DFT results

AlPO₄ (aluminium phosphate) (Cmcm) / DD-RSH-CAM / calculated band gap: 9.70 eV [measured: AlPO4 (phase not stated): optical gap = 8.1 eV]
Nb-Mo-Pd compound Nb₆MoPd (Cmmm) / r2SCAN meta-GGA / volume: 17.3 Å³/atom
AgIn5 (I4/mcm) / HSE06 hybrid DFT (remark: doubtful) / density of states within about 0.4 eV of the Fermi level: 0.332 states/eV per atom
potassium ruthenium oxide KRuO₃ (R3̄) / r2SCAN meta-GGA / lattice constant a: 5.373 Å / lattice constant c: 17.24 Å / density: 4.348 g/cm³ / mean distance to the nearest neighbour: 2.087 Å / shortest distance from Ru to its first shell of neighbours: 1.944 Å / longest distance from Ru to its first shell of neighbours: 1.946 Å
strontium nickel iron fluoride SrNiFeF₇ (C2) / PBE+U / volume: 12.9 Å³/atom
potassium strontium antimonide KSrSb (P6₃/mmc) / HSE06 hybrid DFT / electron effective mass: 0.17 m_e
Au-Mg compound Au₃Mg₄ (I4/mmm) / DFT (PBEsol) / lowest optical phonon at the zone centre (negative if imaginary): 46.93 cm⁻¹
indium titanium fluoride In₂TiF₆ (P3̄m1), +0.8% uniaxial deformation along [11̄00] / HSE06 hybrid DFT / volume: 16.9 Å³/atom
TeSe (Fm-3m) / DFT (PBEsol) / bulk modulus: 70 GPa
Sn₃Sb₆Te₁₁Se (Cm) / DFT-LDA (remark: doubtful: it includes the strain energy of another functional's geometry) / formation energy: -0.17 eV/atom
NbCo2 (P63/mmc), -4.5% biaxial strain in the (10-10) plane, other dimensions held / DFT (PBEsol) (remark: doubtful) / magnetic moment: 0.13 μB/atom
La4TiAsTe2 (P2/m) / HSE06 hybrid DFT / density of states within about 0.2 eV of the Fermi level: 0.419 states/eV per atom / spin polarisation near the Fermi level: -24.62 % / largest spin moment on one atom: 2.387 μB
Ru2Rh4Ni5 (P-1) / DFT-LDA (remark: doubtful: it includes the strain energy of another functional's geometry) / formation energy: 0.07 eV/atom
potassium lithium scandium bromide K₂LiScBr₆ (P4/mbm) / DFT-LDA / hole mass (harmonic mean over directions): 0.948 m_e / energy relative to the I4/m order: 49.03 meV/atom
C₁₈H₁₉Br₂FeN₆O₃S₂ (Cc) / rVV10 (remark: without LO-TO splitting) / highest zone-center phonon: 3484 cm-1
ZnTiF₆ (zinc hexafluorotitanate) (Fm3̄m), at 12 gigapascals / vdW-DF2 / volume: 14.0 Å³/atom
Mg-Zr-Pd compound MgZrPd₂ (I4mm) / MACE-MPA-0 (machine-learned potential) / volume: 17.8 Å³/atom
MgZrCu4 (F-43m) / BLYP / formation energy: -0.18 eV/atom
Cu₂Cr₃SbSe₈ (R3̄m), moments aligned ↑↑↓ / HSE06 hybrid DFT / calculated band gap: 0.00 eV
Na2NiCuAs2 (P-6m2) / DFT (PBEsol) / density: 4.511 g/cm³ / mean distance to the nearest neighbour: 2.563 Å / lattice constant a: 3.941 Å / lattice constant c: 8.704 Å / mean distance from the Na site to its 12 nearest neighbours: 3.148 Å
SrCaIr3Rh (R-3m) / PET-MAD-S 1.6 (machine-learned potential) / formation energy: -0.41 eV/atom
Sc-Ti-Ru compound ScTiRu (P6̄2m) / r2SCAN+rVV10 / formation energy: -0.41 eV/atom
RuO₄ (ruthenium(VIII) oxide) (C2/c), at 6 gigapascals / B1WC / calculated smallest direct gap: 3.356 eV
C₁₈H₁₂N₆NiS₄ (P1̄), at 4 gigapascals / r2SCAN+D3(BJ) / longest distance from C to its first shell of neighbours: 1.399 Å / change in volume: -14.34 %
cesium chromium selenide CsCr₅Se₈ (C2/m), at 0.5 gigapascals / r2SCAN meta-GGA / lattice constant a: 18.98 Å / lattice constant b: 3.685 Å / lattice constant c: 9.191 Å / density: 5.474 g/cm³ / mean distance to the nearest neighbour: 2.583 Å / shortest distance from Cr to its first shell of neighbours: 2.479 Å
W2Mo5Co (Pmmm) / PET-OMat-S (machine-learned potential) (remark: without LO-TO splitting) / highest zone-center phonon: 253 cm-1
MgCo2BiO6 (R3), at 16 GPa / PBEsol+DMFT / largest lasting moment of a d shell in the paramagnet: 0.125 μB / largest instantaneous moment of a d shell: 1.212 μB / mass enhancement of the quasiparticles: 1.199
C7H8Cl2O4 (C2), at 4 GPa / HSE06+D3 / calculated band gap: 5.18 eV
Ta3MoN2 (P-3m1), P-3m1 order with 12% unlike pairs / r2SCAN meta-GGA / volume: 13.1 Å³/atom
LaNaSeSO₈ (P3m1), at the lattice parameters of LaAgSeSO₈ / r2SCAN meta-GGA / mean distance to the nearest neighbour: 1.715 Å / mean distance from the Na site to its 6 nearest neighbours: 2.433 Å
ScFeBC (P4/nmm) / DFT (PBEsol) / density: 4.862 g/cm³ / mean distance to the nearest neighbour: 1.824 Å / lattice constant a: 3.308 Å / lattice constant c: 7.716 Å / mean distance from the Sc site to its 5 nearest neighbours: 2.316 Å
niobium molybdenum selenide NbMoSe₄ (P3̄m1) / r2SCAN+D3(BJ) / formation energy: -0.85 eV/atom